Computed values

Crystal & Symmetry & System & Theory & Remark & Result \\
\hline
Ni$_2$InYO$_6$ & R3 & - & DFT-PBEsol & - & magnetic moment per atom 0.09 Bohr magnetons per atom \\
TaAlCl$_8$ & P2 & - & DFT (LDA) & - & cell volume per atom 24.9 Å³/atom \\
NbLuO$_4$ & P$\bar{4}$m2 & - & DFT-PBEsol & without LO-TO splitting & highest optical phonon frequency at Γ 643 cm-1 \\
Mg$_3$PbSe$_2$Te$_2$ & Cm & - & DFT-PBEsol & - & cell volume per atom 30.8 Å³/atom \\
NiO & R$\bar{3}$m & +3% axial strain along [11$\bar{2}$0] at fixed cross-section & DFT-PBEsol & - & magnetic moment per atom 0.00 Bohr magnetons per atom \\
NiCuKO$_2$ & Cmcm & - & DFT-r2SCAN & - & largest atomic spin magnetic moment 1.100 μ_B \\
Ti$_3$NbSi$_2$Ge$_2$ & Pmmm & - & BLYP & - & cell volume per atom 16.8 Å³/atom \\
AlGa$_3$In$_2$Sb$_6$ & Cm & [010], [100] shear strain component = +3.6% & DFT-PBE & - & E$_{strain}$ 3.191 meV/atom; τ 0.911 GPa \\